Simulation summary

| Crystal | Case | Theory | Remark | Surface energy (mean of both faces) [J/m2] | Magnitude of the difference between its faces' vacuum levels [eV] |
|---|---|---|---|---|---|
| isolated slab of 2 cation layers cleaved from bulk brookite TiO2 parallel to (111) | indexed on a 9.2 × 5.4 × 5.1 Å cell, bare | r²SCAN+rVV10 | not checked against measurements | 1.2 | 0.11 |